First-principles data

At the DFT (r2SCAN) level, monoclinic K2ZnCdSTe2 in Cm, monoclinic shows a nearest-neighbor distance averaged over Cd atoms of 2.486 Å and a nearest-neighbor distance averaged over Zn atoms of 2.287 Å.